Computed values

| Crystal | Symmetry | Method | Mean bond length between the Sc site and its 8 nearest neighbours [Å] |
|---|---|---|---|
| LaScTa2O8 | P2 | GGA-PBE | 2.432 |
| ScLuTa2O8 | P2 | GGA-PBE | 2.421 |